Simulation summary

Compound  Symmetry  System  Method  Remark  Result
4H-silicon carbide  -  Ti$_{\mathrm{C}}$, 4H, h-site C, charge +1, 1 unpaired electron, Ti relaxed away from the site like an interstitial beside a vacancy, defect density 1e20 cm⁻³, without free-carrier scattering, averaged over crystal directions  PBEsol (partly with r2SCAN force constants) + T-matrix and Boltzmann transport  the same calculation in r2SCAN missed its lab check on dopants that give free carriers; leaves out scattering by the defect's spin or reorientation; from a small supercell, whose images affect the defect strongly  LTC at 300 K with the defect modelled solely by its mass difference ΔM 258 W/(m·K)
indium gallium zinc oxide  R3m  Er$_{\mathrm{Ga}}$, ordered structure, neutral charge state, defect concentration 1×10²⁰ cm⁻³  PBEsol (partly with r2SCAN force constants) + T-matrix and Boltzmann transport  the same calculation in r2SCAN missed its lab check; the real, disordered material conducts heat much less well  phonon thermal conductivity parallel to the c-axis at T = 300 K 14.6 W/(m·K)
carbon  Fd$\bar{3}$m  Se$_{\mathrm{C}}$, 1 × 10²⁰ cm⁻³ defects in the +1 charge state, 1 unpaired electron each, excluding scattering by free carriers  r2SCAN + T-matrix and Boltzmann transport  this method missed its lab check on dopants that give free carriers; leaves out scattering by the defect's spin or reorientation  LTC at 300 K with the defect modelled solely by its mass difference ΔM 587 W/(m·K); κ$_{L}$ (300 K, defect IFC perturbation only) 503 W/(m·K)